Within rVV10, Bi substituting for S in β-GaS (P63/mmc) (1 in 16) is found to have a ΔE_sub of 2.8 eV.
Zn_In in La₄InTe₃ (No. 139) (1 out of 4) was studied in rev-vdW-DF2 (remark: doubtful: it includes the strain energy of another functional's geometry), where its ΔE_sub equals 0.7 eV.
Sb substituting for Sn (3-fold site) in Sn2Ge2STe3 (R3m) (1 in 8) was studied in r2SCAN, where its ΔE_sub equals 1.3 eV.
Si_Cu in L10 AuCu (1 out of 16) was studied in r2SCAN, where its ΔE_sub equals 0.6 eV.